Calculated properties

r2SCAN gives Mg4PoSe3 (space group #164) a theoretical density of 5.01 g/cm3, an E_compound − E_competing phases of 76 meV/atom and a cohesive energy (E_coh) of 3.30 eV/atom.
r2SCAN+rVV10 predicts that the potassium tantalum nitride KTaN2 (space group #129) has a theoretical density of 6.15 g/cm3, an E_compound − E_competing phases of 91 meV/atom and a cohesive energy (E_coh) of 5.76 eV/atom.
r2SCAN gives LiB6C (space group #64) a theoretical density of 2.54 g/cm3, an E_compound − E_competing phases of 11 meV/atom and a cohesive energy (E_coh) of 6.06 eV/atom.
r2SCAN+D4 predicts that Ta4TeSe4S3 (space group R3m) has a theoretical density of 7.69 g/cm3, an E_compound − E_competing phases of 31 meV/atom and a N(EF) of 0.47 per eV per atom.
r2SCAN+rVV10 gives the gallium aluminum sulfide GaAlS3 (space group #9) a theoretical density of 2.99 g/cm3, an E_compound − E_competing phases of 15 meV/atom and a cohesive energy (E_coh) of 4.23 eV/atom.
r2SCAN gives Ti(SO4)(OH)2 (space group #2) a theoretical density of 2.42 g/cm3 and a cohesive energy (E_coh) of 4.78 eV/atom. When Ti(SO4)(OH)2 (orthorhombic, P212121) is measured, the density is 2.71 g/cm³.
r2SCAN+U predicts that Na3Ni2SbO6 (space group #12) has a theoretical density of 5.17 g/cm3 and an E_compound − E_competing phases of -49 meV/atom.
r2SCAN predicts that the hafnium cobalt silicide Hf4Co7Si4 (space group #215) has a theoretical density of 10.21 g/cm3, an E_compound − E_competing phases of 91 meV/atom, a cohesive energy (E_coh) of 5.73 eV/atom and a N(EF) of 0.35 per eV per atom.
HSE06 predicts that ordered Hg17CdO19 (space group #5) has a theoretical density of 9.54 g/cm3.
r2SCAN predicts that skutterudite PrOs4As12 has a theoretical density of 9.50 g/cm3, an E_compound − E_competing phases of -3 meV/atom and a N(EF) of 0.50 per eV per atom.
r2SCAN predicts that Sr8MgAl3Nb4O24 (space group #221) has a theoretical density of 5.39 g/cm3, an E_compound − E_competing phases of 25 meV/atom, a cohesive energy (E_coh) of 6.22 eV/atom and a N(EF) of 0.30 per eV per atom.
r2SCAN+rVV10 gives Na2C13(BH4) (space group P3) a theoretical density of 1.93 g/cm3, an E_compound − E_competing phases of 19 meV/atom, a cohesive energy (E_coh) of 6.02 eV/atom and a N(EF) of 0.06 per eV per atom.
r2SCAN predicts that the Ba-Ni-Ga compound Ba3Ni17Ga10 (space group #164) has a theoretical density of 7.68 g/cm3, an E_compound − E_competing phases of 44 meV/atom, a cohesive energy (E_coh) of 4.09 eV/atom and a N(EF) of 0.60 per eV per atom.
r2SCAN+rVV10 predicts that Na3Nb2O4 (space group P-3m1) has a theoretical density of 4.72 g/cm3, a cohesive energy (E_coh) of 5.32 eV/atom and a N(EF) of 0.038 per eV per atom.
r2SCAN+rVV10 predicts that the lithium scandium telluride LiScTe2 (space group #166) has a theoretical density of 4.95 g/cm3, an E_compound − E_competing phases of 16 meV/atom and a cohesive energy (E_coh) of 4.09 eV/atom.
r2SCAN predicts that the lead tin oxide PbSn3O8 (space group #71) has a theoretical density of 7.61 g/cm3 and a cohesive energy (E_coh) of 4.53 eV/atom.
r2SCAN+rVV10 gives Tl2In2SeS3 (space group Fmm2) a theoretical density of 6.49 g/cm3, an E_compound − E_competing phases of 26 meV/atom and a cohesive energy (E_coh) of 3.40 eV/atom.
r2SCANh predicts that the chromium ruthenium gallium germanide CrRu15GaGe15 (space group #146) has a theoretical density of 10.01 g/cm3 and an E_compound − E_competing phases of 30 meV/atom.
r2SCAN+rVV10 gives Cd2SnGeAs4 (space group #82) a theoretical density of 5.62 g/cm3, an E_compound − E_competing phases of 3 meV/atom and a cohesive energy (E_coh) of 2.96 eV/atom.
r2SCAN+rVV10 predicts that VBO4 (space group #82) has a theoretical density of 2.63 g/cm3, an E_compound − E_competing phases of 36 meV/atom and a cohesive energy (E_coh) of 6.24 eV/atom.
r2SCAN predicts that the zinc rhodium selenide Zn3RhSe4 (space group #215) has a theoretical density of 5.56 g/cm3 and a cohesive energy (E_coh) of 3.05 eV/atom.
r2SCAN predicts that Ac4Bi2MgO4 (space group I4/mmm) has a theoretical density of 9.18 g/cm3, an E_compound − E_competing phases of 46 meV/atom and a cohesive energy (E_coh) of 5.51 eV/atom.
r2SCAN gives Cu8As15TeO48 (space group C2) a theoretical density of 5.75 g/cm3, an E_compound − E_competing phases of 7 meV/atom, a cohesive energy (E_coh) of 4.10 eV/atom and a N(EF) of 0.16 per eV per atom.
r2SCAN predicts that BiAlSn6O16 (space group Cm) has a theoretical density of 7.01 g/cm3, an E_compound − E_competing phases of 35 meV/atom and a cohesive energy (E_coh) of 4.81 eV/atom.
r2SCAN gives the Sc-Co-Ga compound ScCo7Ga16 (space group #1) a theoretical density of 7.33 g/cm3, an E_compound − E_competing phases of 92 meV/atom, a cohesive energy (E_coh) of 3.62 eV/atom and a N(EF) of 0.46 per eV per atom.
r2SCAN gives the iron nickel telluride FeNi2Te (space group #63) a theoretical density of 8.18 g/cm3, an E_compound − E_competing phases of 212 meV/atom, a cohesive energy (E_coh) of 4.01 eV/atom and a N(EF) of 0.52 per eV per atom.
r2SCAN predicts that the lithium vanadium molybdenum oxide LiVMoO6 (space group #2) has a theoretical density of 3.97 g/cm3, an E_compound − E_competing phases of -1 meV/atom and a cohesive energy (E_coh) of 5.54 eV/atom.
r2SCAN predicts that the silver beryllium tin sulfide Ag2BeSnS4 (space group #121) has a theoretical density of 4.63 g/cm3, an E_compound − E_competing phases of 36 meV/atom and a cohesive energy (E_coh) of 3.59 eV/atom.
r2SCAN gives the nickel platinum indium telluride NiPt2InTe2 (space group #194) a theoretical density of 11.32 g/cm3, an E_compound − E_competing phases of 74 meV/atom, a cohesive energy (E_coh) of 4.17 eV/atom and a N(EF) of 0.58 per eV per atom.
r2SCAN+rVV10 gives the indium aluminum arsenide In6AlAs7 (space group #146) a theoretical density of 5.40 g/cm3, an E_compound − E_competing phases of 2 meV/atom and a cohesive energy (E_coh) of 3.32 eV/atom.
r2SCAN predicts that Sc5N4 (space group R-3m) has a theoretical density of 4.01 g/cm3, an E_compound − E_competing phases of 16 meV/atom, a cohesive energy (E_coh) of 6.31 eV/atom and a N(EF) of 0.28 per eV per atom.
r2SCAN predicts that LiSiB (space group #62) has a theoretical density of 2.39 g/cm3, an E_compound − E_competing phases of 122 meV/atom and a cohesive energy (E_coh) of 4.24 eV/atom.